{"compound": "NaMn3Co4O12", "space_group": "Im-3", "method": "r2SCAN", "calculated E_CBM − E_VBM over the mesh k-points only (may exceed the true Eg, taken as 0 if below 0.1 eV) [eV]": 0.00}
{"compound": "KLuCo2F8", "space_group": "I422", "method": "r2SCAN", "calculated E_CBM − E_VBM over the mesh k-points only (may exceed the true Eg, taken as 0 if below 0.1 eV) [eV]": 1.77}